Crystal & Space group & System & Method & Result \\
\hline
Y6Te3Se2 & C2/m, #12 & neutral Y vacancy (next to 3 Se and 3 Te), calculated in a cell of 33 atoms & r2SCAN & electronic density of states near the Fermi level (within about 0.4 eV) 0.596 states/eV per atom \\
Sc5As3 & P6_3/mcm, #193 & neutral Sc vacancy (15-fold site), calculated in a cell of 48 atoms & v2-sregTM & electronic density of states near the Fermi level (within about 0.4 eV) 0.766 states/eV per atom \\
Fe2CoGe & F-43m & - & LDA & electronic density of states near the Fermi level (within about 0.4 eV) 0.811 states/eV per atom; spin polarization P close to the Fermi level -17.84 %; highest spin magnetic moment among all atomic sites 2.534 μ_B \\
AgCd2AlO4 & I-42m, #121 & Zn on the Cd site, 1 out of 8 & PBEsol & electronic density of states near the Fermi level (within about 0.4 eV) 0.228 states/eV per atom \\